Computed values

Calculations on SiF4 adsorbed on GaN(0001) with OH on 3/4 of the top Ga atoms and H2O on the remaining 1/4 (intact molecule, surface coverage 0.95 nm^-2) with r²SCAN+rVV10 (remark: the slab has an unscreened polarization field; the surface is metastable, as it has a lower form; a bond of the surface opens) yield a shortest interfacial Si-O bond, adsorbate Si to substrate O of 1.61 Å, a closest H···F hydrogen-bonding contact, surface O-H as donor of 1.55 Å and a largest change in silicon-fluorine bond length on adsorption of 0.220 Å.